## Y₃SbO₆ (space group C2/c)
HSE06 results
calculated minimum vertical gap between the valence and conduction bands: 3.48 eV
density: 5.33 g/cm³

## Pd₂PtGa (space group P4/mbm)
r²SCAN results
density: 13.41 g/cm³
atomisation energy per atom: 4.66 eV per atom
density of states at the Fermi level: 0.633 per eV per atom

## LiSn4Se8 (space group F-43m), (111) surface
r²SCAN results
surface energy: 0.19 J/m²

## yavapaiite-type BaTi(PO₄)₂
r2SCAN+rVV10 results
magnetization M: 0.00 μ_B/atom